First-principles data

full-Heusler TiFe₂Si by r2SCAN shifted to the HSE06 gap → α_dir(589 nm) 1.2 per μm, ideal solar cell efficiency for a 0.5 μm thick absorber with direct absorption only 18.4 %